{"formula": "bare Co(0001)", "case": "ordered monolayer of the phosphonic acid C11H25O4P (R-PO(OH)2 → RPO3H* + ½ H2, R = 11-hydroxyundecyl), 3.17 molecules per nm², 1 per cell", "xc": "BEEF-vdW on rev-vdW-DF2 geometries", "remark": "not checked against measurements; uncertain by about 0.2 μB", "change in the ferromagnetic slab's spin moment on coating [μB per molecule]": 0.2}